Computed values

Task: estimate the DFT (r2SCAN) result for Ba2YCu4O8 (space group Cmmm).
Answer: average net Bader charge per Ba atom 1.57 e, average net Bader charge per Y atom 2.24 e, average net Bader charge per Cu atom 1.11 e and average net Bader charge per O atom -1.22 e

Q: What does DFT (r2SCAN) give for Y5ScIn6 (space group Immm)?
A: The interband ε2 at 0.5 eV is 16, the interband ε2 at 0.75 eV is 21, the interband ε2 at 1 eV is 40, the interband ε2 at 1.25 eV is 42, the interband ε2 at 1.5 eV is 32 and the interband ε2 at 2 eV is 25.

Task: estimate the DFT (r2SCAN) result for MgIr4B4 (space group P42/n).
Answer: average Bader volume per Mg atom 6.4 Å^3, average Bader volume per Ir atom 19.1 Å^3 and average Bader volume per B atom 7.7 Å^3

Task: estimate the DFT (r2SCAN) result for Ag5SnSe6 (space group C2/m).
Answer: free-carrier plasma frequency 2.60 eV, root-mean-square Fermi velocity 3.61 ×10⁵ m/s, figure of merit ρ0λ 28.0 ×10⁻¹⁶ Ω m², minimum plasma frequency 2.34 eV, ħω_p (max) 2.86 eV and ρ × λ (best axis) 24.7 ×10⁻¹⁶ Ω m²

Task: estimate the DFT (r2SCAN) result for Zr4Ir7Ga6 (space group Im-3m).
Answer: free-carrier plasma frequency 2.13 eV, root-mean-square Fermi velocity 1.78 ×10⁵ m/s, figure of merit ρ0λ 21.4 ×10⁻¹⁶ Ω m² and current spin polarization 38 %

Task: estimate the r2SCAN+rVV10 result for Cs3MnZr7Cl20 (space group R-3c).
Answer: K0 22 GPa

Q: What does r2SCAN+rVV10 shifted to the HSE06 gap give for Zn3TeSe2 (space group Cc)?
A: The refractive index for 589 nm light polarised at an angle of 34° to the a-axis is 2.78, the nb(589 nm) is 2.78 and the principal index of refraction at λ = 589 nm with vibration direction 14° from c is 2.79.

Task: estimate the r2SCAN+rVV10 result for InSb2Se4Cl (space group C2/m).
Answer: hull distance 0.0 meV atom⁻¹, cohesion energy 3.12 eV atom⁻¹, ρ 5.43 g/cc and ΔHf (incl. SOC) -0.566 eV atom⁻¹

Q: What does r2SCAN+rVV10 give for C14H16O4Se (space group C2/c)?
A: The energy separation ΔE to the next valence band is 0.00 eV.

Q: What does r2SCAN shifted to the HSE06 gap give for CaSnN2 (space group R-3m)?
A: The static refractive index n(0) is 2.48, the optical permittivity ε_opt is 6.16, the RI at 589 nm is 2.60, the optical birefringence (λ → ∞) is 0.109, the 589 nm birefringence is 0.116 and the Vd is 16.

Q: What does r2SCAN+rVV10 give for AlZrBr7 (space group Pc)?
A: The hull distance is 34 meV atom⁻¹, the cohesion energy is 3.63 eV atom⁻¹ and the ρ is 3.50 g/cc.

Q: What does DFT (r2SCAN) give for ZnGa4Al7 (space group P-3m1)?
A: The free-carrier plasma frequency is 10.33 eV, the root-mean-square Fermi velocity is 13.5 ×10⁵ m/s, the figure of merit ρ0λ is 6.58 ×10⁻¹⁶ Ω m², the minimum plasma frequency is 10.21 eV, the ħω_p (max) is 10.39 eV and the ρ × λ (best axis) is 6.35 ×10⁻¹⁶ Ω m².

Task: estimate the DFT (r2SCAN) result for CrFeB3 (space group Cmcm).
Answer: average net Bader charge per Cr atom 1.12 e, average net Bader charge per Fe atom 0.50 e and average net Bader charge per B atom -0.54 e

Q: What does DFT (r2SCAN) give for iron trialuminide (FeAl3) (space group Cmcm)?
A: The relative change in magnetic moment per unit volumetric strain, (dM/M)/(dV/V) is 6.77 and the incompressibility K is 116 GPa.

Task: estimate the DFT (r2SCAN) result for VCuZn6 (space group P4/mmm).
Answer: magnetic moment 0.00 μB/atom

Task: estimate the r2SCAN+rVV10 result for C18H16BrNO4 (space group P21).
Answer: energy separation ΔE to the next valence band 0.00 eV